When SrHfZn3 in R-3m is calculated with r2SCAN+rVV10, the shear modulus is 24 GPa and the Young's modulus is 63 GPa.
We ran r2SCAN+rVV10 on Na<sub>11</sub>CuSi<sub>12</sub>O<sub>12</sub>N<sub>12</sub> in P1 and found that its shear modulus is 68 GPa and its Young's modulus is 170 GPa.
We ran r2SCAN on CaGa<sub>2</sub>O<sub>4</sub> in Pna2<sub>1</sub> and found that its shear modulus is 41 GPa and its Young's modulus is 107 GPa.
We ran r2SCAN on Ba<sub>4</sub>Mo<sub>3</sub>O<sub>10</sub> in I4/mmm and found that its shear modulus is 72 GPa and its Young's modulus is 186 GPa.
When Ga<sub>5</sub>Al<sub>3</sub>GeO<sub>14</sub> in R3 is calculated with r2SCAN, the shear modulus is 96 GPa and the Young's modulus is 244 GPa.
We ran r2SCAN on Ni<sub>2</sub>BeAl in Fm-3m and found that its shear modulus is 56 GPa and its Young's modulus is 152 GPa.
We ran r2SCAN on Pb₃BiIr₄O₁₄ in C2/m and found that its shear modulus is 85 GPa and its Young's modulus is 218 GPa.
We ran r2SCAN on Hf<sub>2</sub>TiTa<sub>5</sub>Au<sub>2</sub> in Pmma and found that its shear modulus is 55 GPa and its Young's modulus is 148 GPa.
When Tl<sub>2</sub>Se in P6<sub>3</sub>/mmc is calculated with r2SCAN+rVV10, the shear modulus is 9 GPa and the Young's modulus is 24 GPa.
When NaSr<sub>2</sub>Mg<sub>2</sub>O<sub>2</sub>F<sub>5</sub> in I4/mmm is calculated with r2SCAN+rVV10, the shear modulus is 58 GPa and the Young's modulus is 144 GPa.
We ran r2SCAN on Sc<sub>6</sub>Ge<sub>2</sub>VS<sub>6</sub> in Fm-3m and found that its shear modulus is 59 GPa and its Young's modulus is 143 GPa.
When BaSr2La9Cu6N12 in Amm2 is calculated with r2SCAN, the shear modulus is 53 GPa and the Young's modulus is 135 GPa.